Calculated properties

[DFT-LDA] InBSeF4 [F-43m]: average volume per atom = 12.6 Å³/atom
[HSEsol] Ag2GaAlS4 [Ama2]: calculated energy gap = 0.89 eV